Simulation summary

1. alpha-Al$_{2}$O$_{3}$ (space group R$\bar{3}$c), interstitial Cu, charge +3, spin 1, about S6 symmetry, nucleus: Al with 6 O at 1.80 to 1.98 Å, 2.28 Å from the atom with the most spin, mean of 2 alike: hybrid DFT (HSE06) quadrupole coupling constant C$_{Q}$(²⁷Al) -0.72 MHz, asymmetry parameter η 0.00, spin density integrated over the atom's Voronoi cell -0.006 electrons, net s-electron spin within the atom's projector augmented-wave sphere -0.001 electrons, atomic p spin population ρ$_{p}$ (PAW sphere) -0.002 electrons, integrated d spin density inside the atomic PAW sphere -0.001 electrons
2. wurtzite AlN (space group P63mc), interstitial N, charge +2, spin 1/2, about C1 symmetry, nucleus: Al with 4 N at 1.82 to 1.93 Å, 1.93 Å from the atom with the most spin: PBEsol on HSE06 geometries quadrupole coupling constant C$_{Q}$(²⁷Al) 19.3 MHz, spin density integrated over the atom's Voronoi cell 0.013 electrons